{"formula": "P-for-Si substitution at the Σ11 (113)[1-10] symmetric tilt grain boundary in cubic fluorite-type NiSi2", "case": "substituting for Si 3.1 Å from the boundary plane, one solute atom per 0.72 nm²", "xc": "DFT (r2SCAN)", "remark": "not checked against measurements", "segregation energy from substitutional solution in the NiSi2 bulk (negative when the solute is bound) [eV]": -0.35}